| Formula | Symmetry | Method | Result |
|---|---|---|---|
| Ba2Sr2Zn3Si5 | P-6m2 | r2SCAN meta-GGA | interband ε2 (3 eV) 11; interband ε2 (5 eV) 7.5 |
| Nb4Fe2N | Fd-3m | r2SCAN meta-GGA | nearest neighbours (Nb–N) 2.18 Å; nearest neighbours (Nb–Fe) 2.52 Å |
| BaCu4Si2 | I4/mcm | r2SCAN meta-GGA | interband ε2 (0.5 eV) 34; interband ε2 (0.75 eV) 22; interband ε2 (1 eV) 14; interband ε2 (1.25 eV) 11; interband ε2 (1.5 eV) 8.8; interband ε2 (2 eV) 9.0 |
| Rb3Eu(BO3)2 | Pnnm | HSE06 hybrid DFT | calculated least direct gap 2.55 eV |
| BiCo4O8 | C2/m | r2SCAN+U | energy above hull 110 meV/atom; density 6.29 g/cm³; formation energy with spin-orbit coupling -1.068 eV/atom |
| Cu9Ga2Al | P4/mmm | r2SCAN meta-GGA | plasma frequency 8.31 eV; rms Fermi velocity 10.7 ×10⁵ m/s; resistivity times mean free path 7.84 ×10⁻¹⁶ Ω m²; lowest plasma frequency 8.21 eV; highest plasma frequency 8.37 eV; resistivity times mean free path along best axis 7.77 ×10⁻¹⁶ Ω m² |
| SrLaAl3O7 | Cmm2 | r2SCAN with spin–orbit coupling | valence spin splitting 0.00 meV; conduction spin splitting 0.00 meV |
| NbPd6Au | P4/mmm | r2SCAN meta-GGA | states at the Fermi level 0.49 per eV per atom |
| Sr4YTi5O15 | C2/m | r2SCAN+U | nearest neighbours (Ti–O) 1.93 Å; nearest neighbours (Y–O) 2.63 Å; nearest neighbours (Sr–O) 2.71 Å |
| SnAs3 | R-3m | r2SCAN meta-GGA | interband ε2 (3 eV) 19; interband ε2 (5 eV) 9.3 |
| Y8NiAl3 | P63mc | r2SCAN meta-GGA | energy of formation -0.33 eV per atom |
| C3H3Cu3I3N3 | Pnma | r2SCAN+rVV10 | electrons per atom (filled shells, H 1s) 0.6; band centre from the valence band top (filled shells, H 1s) -8.11 eV; electrons per atom (filled shells, I 5p) 5.5; band centre from the valence band top (filled shells, I 5p) -3.18 eV |
| Hf2Be2Tl | Cmmm | r2SCAN meta-GGA | energy of formation -0.21 eV per atom |
| Rb2LaGdO4 | P-3m1 | r2SCAN meta-GGA | distance to the next valence band of its spin 0.00 eV |
| TlHg3Sb2Br3 | Pbcm | r2SCAN+rVV10 | band centre from the valence band top (filled shells, Sb 5s) -9.22 eV; electrons per atom (filled shells, Sb 5p) 3.7; band centre from the valence band top (filled shells, Sb 5p) -2.47 eV; electrons per atom (filled shells, Br 4p) 5.6; band centre from the valence band top (filled shells, Br 4p) -1.99 eV |
| Y2CoPt4Ge3 | P-4m2 | r2SCAN meta-GGA | states at the Fermi level per eV per atom of its element (Y 4d) 0.61; states at the Fermi level per eV per atom of its element (Co 3d) 0.56; states at the Fermi level per eV per atom of its element (Pt 5d) 0.44; states at the Fermi level per eV per atom of its element (Ge 4s) 0.030; states at the Fermi level per eV per atom of its element (Ge 4p) 0.35 |